substrate-free ZrO2 film 5 cation layers thick, cut parallel to the (101) plane of the tetragonal P42/nmc crystal, indices based on a 3.6 × 3.6 × 5.2 Å unit cell, Cl substituted for 1 O per 45 Å² on each face, 2 Cl per O removed by r2SCAN+rVV10 (remark: not checked against measurements) => average surface M–O_4c bond length 2.18 Å, ⟨q_Bader⟩ of surface O_4c -1.32 e